Task: estimate the HSE06-D3(BJ)//r2SCAN+rVV10 result for the reaction Ru(PhEt)* + H2 → RuH(PhEt·H)* on amorphous MoO3 with 4.1 OH per nm² (a model of molybdenum's native oxide), carrying the product of Ru(PhEt)(Et-chd) → Ru(PhEt)* + Et-chd (lateral cell area: 1.46 nm²) (remark: not checked against measurements; a lower path may exist; a structure isn't fully relaxed; an approximate top, which may be no true saddle; includes a rearrangement of the surface; its electronic state is in doubt; one patch of a glass that a learned potential made; the precursor's own reaction is doubtful).
Answer: activation barrier (from the adsorbed state) 1.50 eV

Task: estimate the r2SCAN+rVV10 result for the reaction [C4H9S]* + Hf(NMe2)4 → NMe2* + [C4H9S]Hf(NMe2)3 (Hf(NMe2)4 = tetrakis(dimethylamido)hafnium) at a full inhibitor layer of butanethiol (bound by BuSH → C4H9S* + H*; 2.5 per nm²), less one molecule per cell, on clean TiC(100) (lateral cell area: 1.21 nm²) (remark: not checked against measurements; crowded by its periodic images; from a constrained structure, not a true saddle).
Answer: activation barrier (from the adsorbed state) 1.46 eV

Q: What does optB88-vdW//r2SCAN+rVV10 give for the reaction Ru(PhEt)(Et-chd) → Ru(Et-chd)* + PhEt* (Ru(PhEt)(Et-chd) = (1-ethyl-1,4-cyclohexadiene)(ethylbenzene)ruthenium) on Co(0001) (clean surface) (lateral cell area: 1.47 nm²) (remark: r2SCAN+rVV10 missed its lab check on barriers; from a constrained structure, not a true saddle; the adsorbed molecule has a nearly broken bond)?
A: The activation barrier (from the adsorbed state) is 0.09 eV.

Q: What does optB88-vdW//r2SCAN+rVV10 give for the reaction Ru(chd)(CO)2* + H2 → RuH(CO)2(chd·H)* (and then RuC8H10O2 leaves to the gas) on β-Si3N4(0001) with 6.0 OH and 6.0 NH per nm², carrying the product of Ru(chd)(CO)3 → Ru(chd)(CO)2* + CO (1.50 nm² cell) (remark: not checked against measurements; a higher saddle may lie on the way; a lower path may exist; an unconfirmed saddle; the adsorbed and transition states count from slightly different forms of the surface; the reference surface relaxed to a lower form; the saddle may be that of another motion; the slab has a lower form)?
A: The activation barrier (from the adsorbed state) is 0.88 eV and the largest barrier from a minimum on the path itself is 0.89 eV.

Task: estimate the HSE06-D3(BJ)//r2SCAN+rVV10 result for the reaction Ru(dmbd)(CO)2* + H2 → RuH(CO)2(dmbd·H)* (and then RuC8H12O2 leaves to the gas) on Si(100)-(2×1), with one H on each dimer atom, carrying the product of Ru(dmbd)(CO)3 → Ru(dmbd)(CO)2* + CO (lateral cell area: 1.18 nm²) (remark: not checked against measurements; an approximate top, which may be no true saddle).
Answer: activation barrier (from the adsorbed state) 1.47 eV and transition-state energy (relative to the separated reactants) 1.37 eV

Q: What does optB88-vdW//r2SCAN+rVV10 give for the reaction Ru(C5H5)(CO)2* + H2 → RuH(CO)2* + CpH on amorphous TiO2 with 4.1 OH per nm², carrying the product of O-H* + RuCpEt(CO)2 → O-Ru(C5H5)(CO)2* + C2H6 (1.46 nm² cell) (remark: not checked against measurements; one patch of a glass that a learned potential made)?
A: The activation barrier (from the adsorbed state) is 2.32 eV, the transition-state energy (relative to the separated reactants) is 2.20 eV, the reaction energy (from the separated reactants to the adsorbed products) is 0.59 eV, the reaction energy (from the separated reactants to the separated products) is 2.60 eV and the desorption energy of the gaseous product is 2.01 eV.

Task: estimate the r2SCAN+rVV10 result for the reaction N-H* + HfCp(NMe2)3 → N-Hf(NMe2)3* + CpH (HfCp(NMe2)3 = (cyclopentadienyl)tris(dimethylamido)hafnium) on NH2-functionalized α-cristobalite SiO2(101) (4.9 groups nm⁻²) (lateral cell area: 1.63 nm²) (remark: this method missed its lab check on barriers; a higher saddle may lie on the way; a lower path may exist; the slab has a lower form; the surface is metastable, as it has a lower form).
Answer: activation barrier (from the adsorbed state) 1.70 eV and transition-state energy (relative to the separated reactants) 0.79 eV

Q: What does optB88-vdW//r2SCAN+rVV10 give for the reaction CH3O3S* → CH3O2S* + O* at a full inhibitor layer of methanesulfonic acid (bound by MeSO3H → CH3SO3* + ½ H2; 5.6 per nm²) on clean TiN(100) (lateral cell area: 1.78 nm²) (remark: r2SCAN+rVV10 missed its lab check on layers' densities and losses)?
A: The activation barrier is 1.69 eV.

Q: What does rev-vdW-DF2//r2SCAN+rVV10 give for the reaction [C6H5N]H* + Ru(EtCp)2 → [C6H5N]Ru(EtCp)* + EtCpH (Ru(EtCp)2 = bis(ethylcyclopentadienyl)ruthenium) at a full inhibitor layer of aniline (bound by aniline + OH* → C6H6N* + H2O; 4.3 per nm²), less one molecule per cell, on OH-terminated amorphous InGaZnO4 (6.9 OH nm⁻²) (lateral cell area: 1.16 nm²) (remark: not checked against measurements; a higher saddle may lie on the way; crowded by its periodic images; one patch of a glass that a learned potential made; the slab has a lower form)?
A: The activation barrier (from the adsorbed state) is 4.13 eV.

Q: What does optB88-vdW//r2SCAN+rVV10 give for the reaction O-H* + Y(MeCp)3 → O-Y(MeCp)2* + MeCpH (Y(MeCp)3 = tris(methylcyclopentadienyl)yttrium) on OH-terminated amorphous HfO2 (6.7 OH nm⁻²) (lateral cell area: 1.19 nm²) (remark: r2SCAN+rVV10 missed its lab check on barriers; a lower path may exist; crowded by its periodic images; one patch of a glass that a learned potential made)?
A: The activation barrier (from the adsorbed state) is 0.50 eV.

Q: What does r2SCAN+rVV10 give for the reaction Ru(tmm)(CO)3 → Ru(tmm)(CO)2* + CO* (Ru(tmm)(CO)3 = tricarbonyl(trimethylenemethane)ruthenium) on bare Cu(100) (1.01 nm² cell) (remark: this method missed its lab check on barriers; a higher saddle may lie on the way; the adsorbed molecule has a nearly broken bond)?
A: The activation barrier (from the adsorbed state) is 0.82 eV.

Q: What does r2SCAN+rVV10 give for the reaction MoF5* + H2 → MoHF4* + HF on amorphous WO3 with 4.1 OH per nm² (a model of tungsten's native oxide), carrying the product of MoF6 → MoF5* + F* (lateral cell area: 1.46 nm²) (remark: not checked against measurements; a higher saddle may lie on the way; an unconfirmed saddle; one patch of a glass that a learned potential made; the precursor's own reaction is doubtful)?
A: The activation barrier (from the adsorbed state) is 1.60 eV and the transition-state energy (relative to the separated reactants) is 1.49 eV.

Task: estimate the rev-vdW-DF2//r2SCAN+rVV10 result for the reaction Y(MeCp)3 → C18H20Y* + H* (by C-H scission; Y(MeCp)3 = tris(methylcyclopentadienyl)yttrium) on W(110) (clean surface) (lateral cell area: 1.13 nm²) (remark: r2SCAN+rVV10 missed its lab check on barriers; crowded by its periodic images; the adsorbed molecule has a nearly broken bond).
Answer: activation barrier (from the adsorbed state) 0.15 eV

Q: What does rev-vdW-DF2//r2SCAN+rVV10 give for the reaction Mn(EtCp)2 → C14H17Mn* + H* (by C-H scission; Mn(EtCp)2 = bis(ethylcyclopentadienyl)manganese) on bare Ru(0001) (1.01 nm² cell) (remark: r2SCAN+rVV10 missed its lab check on barriers; crowded by its periodic images; the adsorbed molecule has a nearly broken bond)?
A: The activation barrier (from the adsorbed state) is 0.27 eV.

Task: estimate the optB88-vdW//r2SCAN+rVV10 result for the reaction Si-H* + RuO4 → Si-(RuO4·H)* on Si0.5Ge0.5(100)-(2×1), with one H on each dimer atom (1.22 nm² cell) (remark: r2SCAN+rVV10 missed its lab check on barriers; a lower, reacted state exists; one random arrangement of the alloy).
Answer: activation barrier (from the adsorbed state) 0.04 eV

Q: What does optB88-vdW//r2SCAN+rVV10 give for the reaction Ru(acac)2(CO)2 → RuC12H14O6* (in which its C bonds to the surface's O; Ru(acac)2(CO)2 = bis(acetylacetonato)dicarbonylruthenium) on hydroxylated m-ZrO2(-111) with 4.5 bridging OH/nm² (lateral cell area: 1.33 nm²) (remark: r2SCAN+rVV10 missed its lab check on barriers; crowded by its periodic images; includes a rearrangement of the surface; the adsorbed molecule has a nearly broken bond; the saddle may be that of another motion)?
A: The activation barrier (from the adsorbed state) is 2.85 eV.

Q: What does r2SCAN+rVV10 give for the reaction HfCp(NMe2)3 → C11H22HfN3* + H* (by C-H scission; HfCp(NMe2)3 = (cyclopentadienyl)tris(dimethylamido)hafnium) on adsorbate-free (010) face of NiSi (Miller indices referred to the Pnma cell with b shortest) (lateral cell area: 1.13 nm²) (remark: this method missed its lab check on barriers; crowded by its periodic images; the slab has a lower form)?
A: The activation barrier (from the adsorbed state) is 1.16 eV and the transition-state energy (relative to the separated reactants) is -1.16 eV.

Task: estimate the optB88-vdW//r2SCAN+rVV10 result for the reaction Ta(NtBu)(NMe2)3 → Ta(NtBu)(NMe2)2* + NMe2* (Ta(NtBu)(NMe2)3 = (tert-butylimido)tris(dimethylamido)tantalum) at a full inhibitor layer of aniline (bound by aniline → C6H6N* + ½ H2; 2.6 per nm²), less one molecule per cell, on bare Mo(110) (1.54 nm² cell) (remark: not checked against measurements; from a constrained structure, not a true saddle; its electronic state is in doubt).
Answer: activation barrier (from the adsorbed state) 0.67 eV

Q: What does r2SCAN+rVV10 give for the reaction HfCp(NMe2)3 → Hf(NMe2)3* + C5H5* (HfCp(NMe2)3 = (cyclopentadienyl)tris(dimethylamido)hafnium) on bare WC(0001), ending in W (0.88 nm² cell) (remark: this method missed its lab check on barriers; a higher saddle may lie on the way; crowded by its periodic images)?
A: The activation barrier (from the adsorbed state) is 1.53 eV and the transition-state energy (relative to the separated reactants) is -1.96 eV.

Task: estimate the rev-vdW-DF2//r2SCAN+rVV10 result for the reaction MoO2Br* + H2 → MoHO2* + HBr on amorphous Al2O3 with 7.2 OH per nm², carrying the product of O-H* + MoO2Br2 → O-MoO2Br* + HBr (1.11 nm² cell) (remark: not checked against measurements; one patch of a glass that a learned potential made; the slab has a lower form).
Answer: activation barrier (from the adsorbed state) 1.66 eV, transition-state energy (relative to the separated reactants) 1.56 eV, reaction energy (from the separated reactants to the adsorbed products) 1.11 eV, reaction energy (from the separated reactants to the separated products) 1.41 eV and desorption energy of the gaseous product 0.30 eV

Q: What does optB88-vdW//r2SCAN+rVV10 give for the reaction Mo(C6H6)2 → C12H11Mo* + H* (by C-H scission) on OH-covered wurtzite CoO(0001) (5.7 bridging OH/nm²) as a model for the native oxide on Co (lateral cell area: 1.40 nm²) (remark: r2SCAN+rVV10 missed its lab check on barriers; a lower path may exist; this method nearly closes the oxide's gap)?
A: The activation barrier (from the adsorbed state) is 1.60 eV.

Task: estimate the RPBE//r2SCAN+rVV10 result for the reaction C6H6N* + H2O → aniline + OH* at a full inhibitor layer of aniline (bound by aniline + OH* → C6H6N* + H2O; 3.8 per nm²) on disordered RuO2 layer on Ru(0001), with 3.8 OH per nm² (a model of ruthenium's native oxide) (1.57 nm² cell) (remark: r2SCAN+rVV10 missed its lab check on layers' densities and losses; a higher saddle may lie on the way; its electronic state is in doubt; one patch of a glass that a learned potential made).
Answer: activation barrier (from the adsorbed state) 1.27 eV and transition-state energy (relative to the separated reactants) 1.16 eV

Q: What does optB88-vdW//r2SCAN+rVV10 give for the reaction Ru(EtCp)2 → C14H17Ru* + H* (by C-H scission; Ru(EtCp)2 = bis(ethylcyclopentadienyl)ruthenium) on bare NiAl(110) (0.92 nm² cell) (remark: r2SCAN+rVV10 missed its lab check on barriers; crowded by its periodic images)?
A: The activation barrier (from the adsorbed state) is 1.04 eV and the transition-state energy (relative to the separated reactants) is -0.05 eV.

Q: What does r2SCAN+rVV10 give for the reaction MoH(C5H5)2* + H2 → MoH2(C5H5)2* + H* (with that H on an atom that held the fragment, and then MoC10H12 leaves to the gas) on a-Ta2O5/O-MoH(C5H5)2* with 4.7 OH nm⁻², formed via O-H* + MoCp2H2 → O-MoH(C5H5)2* + H2 (lateral cell area: 1.27 nm²) (remark: not checked against measurements; a lower path may exist; one patch of a glass that a learned potential made; the precursor's own reaction is doubtful; the slab has a lower form)?
A: The activation barrier (from the adsorbed state) is 1.17 eV and the transition-state energy (relative to the separated reactants) is 1.10 eV.

Q: What does optB88-vdW//r2SCAN+rVV10 give for the reaction MoCl5 → MoCl4* + Cl* at a full inhibitor layer of butanethiol (bound by BuSH → C4H9S* + ½ H2; 5.4 per nm²) on Pt(111) (clean surface) (lateral cell area: 1.67 nm²) (remark: not checked against measurements; an unconfirmed saddle; includes a rearrangement of the surface; the adsorbed precursor is ionized, so this holds only at about one per cell; the inhibitors move aside, over an unknown barrier)?
A: The activation barrier (from the adsorbed state) is 2.74 eV.

Task: estimate the rev-vdW-DF2//r2SCAN+rVV10 result for the reaction Hf(NMe2)4 → C8H23HfN4* + H* (by C-H scission, on the surface's metal atoms; Hf(NMe2)4 = tetrakis(dimethylamido)hafnium) on bare β-Mo2N(001) (lateral cell area: 1.44 nm²) (remark: r2SCAN+rVV10 missed its lab check on barriers; its electronic state is in doubt; r2SCAN+rVV10's magnetism here may be an artefact; the slab has a lower form).
Answer: activation barrier (from the adsorbed state) 0.59 eV and transition-state energy (relative to the separated reactants) -2.93 eV